## Zr2VAl3 (R-3m), neutral Al-on-Zr antisite, 24-atom cell, from the pure elements
TM results
remark: doubtful: it includes the strain energy of another functional's geometry
defect formation enthalpy ΔH_f: 0.90 eV